At the PET-MAD-S 1.6 (machine-learned potential) level, SiC2N4 [#224] shows a formation energy per atom of -0.27 eV/atom.

According to PBEsol, Al3NiW2 [#166] has a bulk modulus B of 208 GPa.

At the r2SCAN level, ordered GaAs0.25P0.75 [#8] shows an average distance from As to its 4 nearest neighbors of 2.422 Å and an average distance from P to its 4 nearest neighbors of 2.370 Å.

According to r2SCAN, PbSi2Ge3 [#156] (in the SnSi2Ge3 lattice) has a lowest zone-center optical phonon frequency (negative if imaginary) of 24.96 cm-1.